Simulation summary

dissociative ionization of gaseous SbH2(NCO) by electron impact to give SbH2 + NCO⁺ + 2 e⁻ by CCSD(T)//ωB97X-D3(BJ) (remark: not checked against measurements) -> thermochemical threshold energy at 0 K 14.88 eV
the gas-phase dissociative electron attachment e⁻ + RuF(CO)2 → Ru(CO)2⁻ + F by CCSD(T)//ωB97X-D3(BJ) (remark: not checked against measurements) -> thermochemical threshold energy at 0 K 3.39 eV
OH-loss channel in gas-phase electron ionization of InO(OH) yielding 2 electrons and InO⁺ as loosely associated fragments by r2SCAN-D4//ωB97X-D3(BJ) (remark: not checked against measurements) -> thermochemical threshold energy at 0 K 12.15 eV
gas-phase dissociative ionization e⁻ + Al(SiMe3)Cl2 → AlCl2 + SiMe3⁺ + 2 e⁻ by CCSD(T)//ωB97X-D3(BJ) (remark: not checked against measurements) -> thermochemical threshold energy at 0 K 9.39 eV
gas-phase dissociative ionization e⁻ + MoCl2(NMe2) → MoCl2⁺ + NMe2 + 2 e⁻ by ωB97M-V//ωB97X-D3(BJ) (remark: not checked against measurements) -> thermochemical threshold energy at 0 K 12.01 eV
I⁻ formation from gas-phase VI by electron attachment with loss of atomic V by PBE0-D3(BJ)//ωB97X-D3(BJ) (remark: not checked against measurements; a ground state's spin is unsure) -> thermochemical threshold energy at 0 K 0.45 eV
the gas-phase dissociative electron attachment e⁻ + Sn(CH2SiMe3)Cl3 → SnCl3⁻ + CH2SiMe3 by ωB97M-V//ωB97X-D3(BJ) (remark: not checked against measurements) -> thermochemical threshold energy at 0 K -1.06 eV
electron-induced dipolar dissociation of gaseous SeOF2 into O⁻ and SeF2⁺ by ωB97M-V//ωB97X-D3(BJ) (remark: not checked against measurements) -> thermochemical threshold energy at 0 K 12.76 eV
process SiF3I(g) + e⁻ → SiF3(g) + I⁺(g) + 2e⁻ by B2GP-PLYP-D3(BJ)//ωB97X-D3(BJ) (remark: not checked against measurements) -> thermochemical threshold energy at 0 K 13.61 eV
the gas-phase dissociative ionization e⁻ + AlMe(NH3) → AlMe⁺ + NH3 + 2 e⁻ by ωB97M-V//ωB97X-D3(BJ) (remark: not checked against measurements) -> thermochemical threshold energy at 0 K 8.12 eV
gas-phase dissociative ionization e⁻ + GaMe2(SiCl3) → GaMe2 + SiCl3⁺ + 2 e⁻ by PBE0-D3(BJ)//ωB97X-D3(BJ) (remark: not checked against measurements) -> thermochemical threshold energy at 0 K 10.99 eV
electron-attachment-induced fragmentation of vapor-phase BClBr2 into BClBr⁻ and neutral Br by r2SCAN-D4//ωB97X-D3(BJ) (remark: not checked against measurements) -> thermochemical threshold energy at 0 K 2.89 eV
dissociative electron attachment to gas-phase GeF2(OH) producing GeF2⁻ and OH by ωB97M-V//ωB97X-D3(BJ) (remark: not checked against measurements) -> thermochemical threshold energy at 0 K 1.12 eV
gas-phase dissociative electron attachment e⁻ + Sn(OMe)2 → Sn(OMe) + OCH3⁻ by ωB97M-V//ωB97X-D3(BJ) (remark: not checked against measurements) -> thermochemical threshold energy at 0 K 2.01 eV
gas-phase dissociative ionization e⁻ + InMe3(C2H4) → InMe3⁺ + C2H4 + 2 e⁻ by r2SCAN-D4//ωB97X-D3(BJ) (remark: not checked against measurements) -> thermochemical threshold energy at 0 K 8.07 eV
the gas-phase ion-pair formation e⁻ + Ni(O)H → NiH⁺ + O⁻ + e⁻ by CCSD(T)//ωB97X-D3(BJ) (remark: not checked against measurements; a ground state's spin is unsure) -> thermochemical threshold energy at 0 K 10.18 eV
dissociative electron attachment to gas-phase PtCl2(CO) producing PtCl2⁻ and CO by PBE0-D3(BJ)//ωB97X-D3(BJ) (remark: not checked against measurements) -> thermochemical threshold energy at 0 K -1.67 eV
electron-induced dipolar dissociation of gaseous SO2F2 into F⁻ and SO2F⁺ by CCSD(T)//ωB97X-D3(BJ) (remark: not checked against measurements) -> thermochemical threshold energy at 0 K 11.76 eV
gas-phase DEA reaction BBr2I + e⁻ → BBrI + Br⁻ by ωB97M-V//ωB97X-D3(BJ) (remark: not checked against measurements) -> thermochemical threshold energy at 0 K 0.98 eV
electron-attachment-induced fragmentation of vapor-phase MoOBr2 into MoBr2⁻ and neutral O by CCSD(T)//ωB97X-D3(BJ) (remark: not checked against measurements; a large triples correction) -> thermochemical threshold energy at 0 K 4.10 eV
dissociative ionization of gaseous Al(SiH3)2 by electron impact to give Al(SiH3) + SiH3⁺ + 2 e⁻ by ωB97M-V//ωB97X-D3(BJ) (remark: not checked against measurements) -> thermochemical threshold energy at 0 K 9.52 eV
the gas-phase ion-pair formation e⁻ + Zn(OH)(hfac) → Zn(hfac)⁺ + OH⁻ + e⁻, hfac: hexafluoroacetylacetonato by PBE0-D3(BJ)//ωB97X-D3(BJ) (remark: not checked against measurements) -> thermochemical threshold energy at 0 K 10.25 eV
gas-phase dissociative electron attachment e⁻ + Zn(SiMe3)2 → Zn(SiMe3) + SiMe3⁻ by ωB97M-V//ωB97X-D3(BJ) (remark: not checked against measurements) -> thermochemical threshold energy at 0 K 1.85 eV
gas-phase dissociative electron attachment e⁻ + RuCpCl → RuCl + Cp⁻ by PBE0-D3(BJ)//ωB97X-D3(BJ) (remark: not checked against measurements) -> thermochemical threshold energy at 0 K 2.54 eV
electron-attachment-induced fragmentation of vapor-phase ZnFCl into ZnCl⁻ and neutral F by ωB97M-V//ωB97X-D3(BJ) (remark: not checked against measurements) -> thermochemical threshold energy at 0 K 3.00 eV
the gas-phase dissociative ionization e⁻ + NiCl(NH2) → NiCl⁺ + NH2 + 2 e⁻ by ωB97M-V//ωB97X-D3(BJ) (remark: not checked against measurements) -> thermochemical threshold energy at 0 K 12.26 eV
the gas-phase ion-pair formation e⁻ + BMe3(PH3) → BMe2(PH3)⁺ + CH3⁻ + e⁻ by r2SCAN-D4//ωB97X-D3(BJ) (remark: not checked against measurements) -> thermochemical threshold energy at 0 K 8.99 eV
electron-induced dipolar dissociation of gaseous SiF3(SH) into F⁻ and SiF2(SH)⁺ by PBE0-D3(BJ)//ωB97X-D3(BJ) (remark: not checked against measurements) -> thermochemical threshold energy at 0 K 11.37 eV
gas-phase dissociative ionization e⁻ + SiMe(OEt)3 → SiMe(OEt)2⁺ + OEt + 2 e⁻ by B2GP-PLYP-D3(BJ)//ωB97X-D3(BJ) (remark: not checked against measurements; a structure keeps a stray imaginary mode) -> thermochemical threshold energy at 0 K 10.90 eV
the gas-phase dissociative ionization e⁻ + SeMe(NCO) → Se(NCO) + CH3⁺ + 2 e⁻ by ωB97M-V//ωB97X-D3(BJ) (remark: not checked against measurements) -> thermochemical threshold energy at 0 K 12.31 eV
gas-phase DEA pathway from BCl2(NH3) to Cl plus a BCl(NH3)⁻ ion consisting of weakly bound subunits by PBE0-D3(BJ)//ωB97X-D3(BJ) (remark: not checked against measurements) -> thermochemical threshold energy at 0 K 4.54 eV
the gas-phase dissociative electron attachment e⁻ + Sc(SiH3)Cl2 → ScCl2 + SiH3⁻ by B2GP-PLYP-D3(BJ)//ωB97X-D3(BJ) (remark: not checked against measurements) -> thermochemical threshold energy at 0 K 1.28 eV